First-principles data

Within ωB97M-V/SMD//B3LYP-D4, the second transition state for Ge–Si bond cleavage in Ge(SiH3)(OH)2-SiH3 (SiGe cluster model) by HF in aqueous solution (6 further explicit waters, etchant at 1 mol/L, associative path; at this point: Ge-Si breaks) is found to have a Wiberg index of the scissile Ge–Si bond to the leaving group of 0.08, an intrinsic atomic orbital partial charge on the central germanium atom of 1.35 e and an IAO atomic charge on the departing Si atom of -0.26 e.

the second transition state in the aqueous oxidation of the Ge-Si bond of Ge(OH)3-SiH3 (a cluster model of SiGe) by peracetic acid with HF (3 further explicit waters, etchant at 1 mol/L, its parts already together, multistep oxidation; at this point: Si-F forms and Ge-F breaks) was studied in ωB97M-V/SMD//B3LYP-D4, where its Wiberg index of the scissile Ge–Si bond to the leaving group equals 0.89, its intrinsic atomic orbital partial charge on the central germanium atom equals 1.29 e and its IAO atomic charge on the departing Si atom equals 0.52 e.